DFT results

Calculations on a surface Ru atom (bonded to 9 Ru, and to 2 C and Ru of the adsorbate; 0.2 Å above the adsorbate-free surface's top heavy atom; one of 3 alike) beside intact adsorbed tricarbonyl(2,3-dimethylbutadiene)ruthenium on clean Ru(0001) (surface concentration Γ = 0.99 nm⁻²) with r2SCAN ΔSCF on r2SCAN+rVV10 geometries (remark: its lab check passed, but had no case like this; at best metastable, as a reacted form is lower) yield an E_B(Ru 3d5/2) (E_F = 0, calibrated to one experimental line) of 279.69 eV, an E_B(Ru 3d5/2) − E_B(substrate Ru 3d5/2) of -0.31 eV, an initial-state Ru 3d5/2 chemical shift referenced to the substrate signal of -0.27 eV and a final-state component of the Ru 3d5/2 CLS (referenced to the substrate line) of -0.04 eV.

Calculations on a Ga atom (bonded to 5 O; 3.56 Å from the defect) at an O vacancy (charge +2; the missing O was bonded to 1 In, 1 Ga and 2 Zn; nearest metals Ga at 2.0 Å, Zn at 2.1 Å, Zn at 2.2 Å, In at 2.4 Å and Ga at 3.5 Å) in a-InGaZnO4 with HSE06 on r2SCAN geometries (remark: such values missed their lab check; a learned potential made the glass) yield a gallium-71 quadrupolar coupling C_Q of -18.1 MHz.

With harmonic transition-state theory on rev-vdW-DF2, we obtain for detachment of the CCHCHCHCH ring from Ir(cyclo[CCHCHCHCH])(C2H4)2* on Ir(211), with the ring and Ir(C2H4)2 both remaining adsorbed (remark: this method missed its lab check on barriers; the barrier may be too low, as DFT didn't follow the whole path) a log10 of the rate constant of the forward reaction in s⁻¹ at 200 °C of 5.7, a log10 of the rate constant of the forward reaction in s⁻¹ at 300 °C of 6.9, a log10 of the rate constant of the forward reaction in s⁻¹ at 400 °C of 7.7 and a log10(k_rev/s⁻¹) at 300 °C, per site at unit coverages of 7.0.

With r2SCAN+rVV10, we obtain for a free-standing (111) slab of polar orthorhombic (Pca21) ZrO2 with 2 cation layers (P ∥ c, 4 H2O(ads) per face and 1 H⁺ transferred (+ face → − face) per 46 Å² cell) (remark: not checked against measurements) a longitudinal surface stress along the 7.17 Å edge of the surface cell (negative if compressive) of 0.71 N/m, a surface stress in the in-plane direction orthogonal to the 7.17 Å edge of the surface cell (positive values tensile) of 0.76 N/m and an unsigned shear surface stress along the cell's 7.17 Å side of 0.03 N/m.

Calculations on the reaction Mo(cht)(CO)3 → Mo(cht)(CO)2* + CO (Mo(cht)(CO)3 = tricarbonyl(cycloheptatriene)molybdenum) on a-Ta2O5 with a surface OH coverage of 4.7 per nm² (cell footprint 1.27 nm²) with rev-vdW-DF2//r2SCAN+rVV10 (remark: not checked against measurements; one patch of a glass that a learned potential made; other bonds change too; the slab has a lower form) yield a ΔE, separated reactants → adsorbed products of -0.29 eV, an energy of the separated products relative to the separated reactants of 0.16 eV and an energy cost of desorbing the volatile by-product of 0.45 eV.

Calculations on the etch step (*Si)2(*SiBr)SiBr + HBr(g) → (*Si)(*SiBr)SiBr2 + *SiH (HBr breaking the Si-Si back bond) on Si(100)-(2×1), with one Br on each dimer atom (1.18 nm² cell) with transition-state theory on RPBE//r2SCAN+rVV10 (remark: r2SCAN+rVV10 missed its lab check on barriers; a higher saddle may lie on the way; other bonds change too) yield a log10 of the rate per empty site in s⁻¹ for gas-phase reactant at 1 Torr crossing the barrier at 25 °C of -46.0, a log10 of the rate per empty site in s⁻¹ for gas-phase reactant at 1 Torr crossing the barrier at 250 °C of -25.1 and a log10 of the rate per empty site in s⁻¹ for gas-phase reactant at 1 Torr crossing the barrier at 600 °C of -13.9.

With scalar-relativistic r2SCAN, we obtain for an isolated neutral Zn–Re atom pair (lowest electronic state found, interaction energy divided by the bare nuclear Coulomb repulsion) (remark: not checked against measurements) a screening function Φ(R = 0.8 Å) of 0.0109 and a screening function Φ(R = 0.9 Å) of 0.00733.

Calculations on an Mo atom inserted into amorphous AlN (charge +1, Fermi level at the gap centre, ⟨lowest-energy site⟩ averaged over the simulation cells) with r²SCAN (remark: not checked against measurements; a learned potential made the glass) yield a solution energy relative to bulk Mo of 3.32 eV and a solution energy relative to a free Mo atom of -2.30 eV.

Calculations on an As dangling bond (backed by two Ga and one As) near the interface of Al2O3 on As-terminated GaAs(001) (1.2 Å into the GaAs from interface 2, the lower As-terminated (001) face of GaAs against Al2O3, Fermi level at the VBM of GaAs, against H2 molecules) with HISS (remark: one site in one model; not checked against measurements) yield a formation energy in charge state -1, referenced to the H-passivated site of 0.39 eV.

With ωB97M-V/SMD//B3LYP-D4, we obtain for the first transition state in the aqueous cleavage of the Si-Si bond of SiH2(SiH3)-SiH3 (a cluster model of silicon) by HF2⁻ with NH4⁺ (3 further explicit waters, etchant at 1 mol/L, its parts already together, associative path; at this point: Si-F forms and 2 H transfers) a WBI(Si–Si_leaving) of 0.87, a charge of the central Si in Knizia's intrinsic atomic orbital scheme of 0.43 e, an IAO-derived partial atomic charge on the Si being displaced of 0.23 e and a Si-F WBO (bond being formed) of 0.21.

Calculations on rutile-phase TiO2 containing 2 Al in place of Ti and 1 vacant O site per 16 formula units (lowest arrangement found, (110) film at 0% biaxial strain, space group Fmm2, the ideal rutile cell's axes a ≤ b, single domain at 0 K and fixed strain) with r2SCAN+rVV10 with PBEsol's Born charges and ε∞ (remark: this method missed its lab check; functionals disagree on whether it's polar; for one orientation of the dopants; the cell is polar, so this may be a frozen ferroelectric's response; undoped rutile TiO2 comes out much too soft) yield a mean static relative permittivity of 373, an out-of-plane static κ of 128, a static ε_r (E ∥ a) of 95.4, an ε_b(0) of 95.4 and a static relative permittivity along the c axis of 930.

With r2SCAN+rVV10, we obtain for an Al adatom on Al(110) (remark: this method missed its lab check on barriers) an activation energy for adatom hopping along the easiest direction of 0.615 eV, an E_a for hopping along the second-fastest diffusion direction of 0.988 eV and an activation barrier for atomic exchange between the adatom and the surface layer of 0.651 eV.